First-principles data

When a (110) slab of tetragonal BaAu2Si (I4_1/amd) (thickness t = 5.6 Å) is calculated with LAK, the calculated energy band gap is 0.00 eV.
When a (100) slab of tetragonal LaPtGa3 (I4mm) (thickness t = 4.3 Å) is calculated with r²SCAN, the average nearest-neighbor distance is 2.645 angstrom, the film thickness t from the outermost nuclear positions is 2.799 angstrom and the shortest interatomic distance d_min is 2.526 angstrom.
When an atomically thin sheet of hexagonal AsSeCl (P6_3mc) (3 ML) is calculated with LDA (remark: doubtful), the ionisation energy is 6.75 eV.
We ran r²SCAN on manganese at the hafnium position (Mn_Hf) (site 1 of 3) in trigonal HfTaC2 (P3m1) (1 out of 9) (remark: doubtful: the run may have ended in a false, metastable or unconverged electronic or spin state) and found that its lattice parameter a is 3.196 angstrom, its c lattice constant is 15.69 angstrom, its mean distance between the dopant and its 6 nearest neighbours is 2.248 angstrom and its ΔV_atom/V_atom is -1.442 %.
We ran SevenNet-l3i5 (machine-learned potential) on orthorhombic HfPt3Pd4 (Immm) and found that its mean atomic volume is 16.0 Å³ per atom.
We ran HSE06 on copper at the zinc position (Cu_Zn) (site 2 of 3) in orthorhombic Ba2Zn4In3Sn (C222) (1 out of 12) (remark: doubtful) and found that its energy of substitution is 0.41 eV.
When a (100) slab of tetragonal BaAgCuSb2 (P4/nmm) (thickness t = 9.4 Å) is calculated with optB88-vdW (remark: doubtful: it includes the strain energy of another functional's geometry), the surface energy is 0.67 J/m2.
When orthorhombic LaGaSe2 (Pmc2_1) is calculated with PET-OMat-S (machine-learned potential) (remark: without LO-TO splitting), the highest Γ-point phonon frequency is 207 cm⁻¹.